{"compound": "TaPtCoAl", "space_group": "No. 99", "method": "PET-OMat-S (machine-learned potential)", "single-crystal elastic constant C44 [GPa]": 123.8, "isotropic Poisson ratio (VRH)": 0.290, "longitudinal wave velocity of the polycrystalline aggregate [km/s]": 4.994, "S-wave velocity of the polycrystalline material [km/s]": 2.715, "Debye temperature derived from elastic moduli [K]": 373.1}
{"compound": "Li2ScAlO4", "space_group": "No. 121", "method": "PET-OMAD-S (machine-learned potential)", "single-crystal elastic constant C44 [GPa]": 65.79, "isotropic Poisson ratio (VRH)": 0.288, "longitudinal wave velocity of the polycrystalline aggregate [km/s]": 7.301, "S-wave velocity of the polycrystalline material [km/s]": 3.984, "Debye temperature derived from elastic moduli [K]": 595.7}
{"compound": "Sr2Rh3Zn", "space_group": "No. 166", "method": "PET-MAD-S 1.6 (machine-learned potential)", "single-crystal elastic constant C44 [GPa]": 30.23, "isotropic Poisson ratio (VRH)": 0.329, "longitudinal wave velocity of the polycrystalline aggregate [km/s]": 4.297, "S-wave velocity of the polycrystalline material [km/s]": 2.170, "Debye temperature derived from elastic moduli [K]": 271.4}
{"compound": "CsCoO2", "space_group": "No. 129", "method": "MACE-MPA-0+D3(BJ) (machine-learned potential)", "remark": "not the ground state", "single-crystal elastic constant C44 [GPa]": 15.84, "isotropic Poisson ratio (VRH)": 0.371}
{"compound": "TiPtSi", "space_group": "P-62m", "method": "DFT-PBEsol", "single-crystal elastic constant C44 [GPa]": 110.2, "isotropic Poisson ratio (VRH)": 0.289, "longitudinal wave velocity of the polycrystalline aggregate [km/s]": 5.744, "S-wave velocity of the polycrystalline material [km/s]": 3.130, "Debye temperature derived from elastic moduli [K]": 425.3}
{"compound": "CaZrSe2", "space_group": "No. 194", "method": "SevenNet-l3i5 (machine-learned potential)", "single-crystal elastic constant C44 [GPa]": 52.10, "isotropic Poisson ratio (VRH)": 0.271, "longitudinal wave velocity of the polycrystalline aggregate [km/s]": 4.975, "S-wave velocity of the polycrystalline material [km/s]": 2.790, "Debye temperature derived from elastic moduli [K]": 325.1}
{"compound": "Hg5SeTe4", "space_group": "No. 82", "method": "DFT-PBEsol", "single-crystal elastic constant C44 [GPa]": 21.02, "isotropic Poisson ratio (VRH)": 0.353, "longitudinal wave velocity of the polycrystalline aggregate [km/s]": 2.806, "S-wave velocity of the polycrystalline material [km/s]": 1.337, "Debye temperature derived from elastic moduli [K]": 139.2}
{"compound": "Cd2In2O5", "space_group": "No. 160", "method": "MACE-MPA-0 (machine-learned potential)", "single-crystal elastic constant C44 [GPa]": 23.86, "isotropic Poisson ratio (VRH)": 0.396, "longitudinal wave velocity of the polycrystalline aggregate [km/s]": 4.853, "S-wave velocity of the polycrystalline material [km/s]": 2.015, "Debye temperature derived from elastic moduli [K]": 273.2}
{"compound": "Zr3Ti3CoSe2", "space_group": "No. 189", "method": "SevenNet-0 (machine-learned potential)", "single-crystal elastic constant C44 [GPa]": 44.01, "isotropic Poisson ratio (VRH)": 0.400, "longitudinal wave velocity of the polycrystalline aggregate [km/s]": 4.471, "S-wave velocity of the polycrystalline material [km/s]": 1.825, "Debye temperature derived from elastic moduli [K]": 236.6}
{"compound": "Na2Mg2SbAs", "space_group": "No. 129", "system": "2/2 superlattice", "method": "DFT-PBEsol", "single-crystal elastic constant C44 [GPa]": 14.29, "isotropic Poisson ratio (VRH)": 0.260, "longitudinal wave velocity of the polycrystalline aggregate [km/s]": 4.152, "S-wave velocity of the polycrystalline material [km/s]": 2.364, "Debye temperature derived from elastic moduli [K]": 267.9}
{"compound": "Na3BiSe4", "space_group": "No. 121", "method": "MACE-MPA-0 (machine-learned potential)", "single-crystal elastic constant C44 [GPa]": 5.27, "isotropic Poisson ratio (VRH)": 0.410, "longitudinal wave velocity of the polycrystalline aggregate [km/s]": 2.686, "S-wave velocity of the polycrystalline material [km/s]": 1.048, "Debye temperature derived from elastic moduli [K]": 109.2}
{"compound": "V3TaRu2", "space_group": "No. 123", "method": "PET-OMAD-S (machine-learned potential)", "single-crystal elastic constant C44 [GPa]": 88.28, "isotropic Poisson ratio (VRH)": 0.345, "longitudinal wave velocity of the polycrystalline aggregate [km/s]": 5.528, "S-wave velocity of the polycrystalline material [km/s]": 2.691, "Debye temperature derived from elastic moduli [K]": 375.6}
{"compound": "CsRbCd2P2", "space_group": "No. 99", "method": "PET-MAD-S 1.6 (machine-learned potential)", "single-crystal elastic constant C44 [GPa]": 12.90, "isotropic Poisson ratio (VRH)": 0.232, "longitudinal wave velocity of the polycrystalline aggregate [km/s]": 3.054, "S-wave velocity of the polycrystalline material [km/s]": 1.805, "Debye temperature derived from elastic moduli [K]": 194.2}
{"compound": "Fe3PbSn2", "space_group": "No. 191", "method": "MACE-MPA-0 (machine-learned potential)", "remark": "not the ground state", "single-crystal elastic constant C44 [GPa]": 49.19, "isotropic Poisson ratio (VRH)": 0.288, "longitudinal wave velocity of the polycrystalline aggregate [km/s]": 4.297, "S-wave velocity of the polycrystalline material [km/s]": 2.346, "Debye temperature derived from elastic moduli [K]": 294.6}
{"compound": "BaAg2Ge3", "space_group": "No. 191", "method": "PET-OMat-S (machine-learned potential)", "single-crystal elastic constant C44 [GPa]": 17.46, "isotropic Poisson ratio (VRH)": 0.323, "longitudinal wave velocity of the polycrystalline aggregate [km/s]": 3.480, "S-wave velocity of the polycrystalline material [km/s]": 1.781, "Debye temperature derived from elastic moduli [K]": 208.8}
{"compound": "Cd6ZnTe7", "space_group": "No. 160", "method": "PET-OMat-S (machine-learned potential)", "single-crystal elastic constant C44 [GPa]": 12.07, "isotropic Poisson ratio (VRH)": 0.328, "longitudinal wave velocity of the polycrystalline aggregate [km/s]": 3.129, "S-wave velocity of the polycrystalline material [km/s]": 1.582, "Debye temperature derived from elastic moduli [K]": 160.8}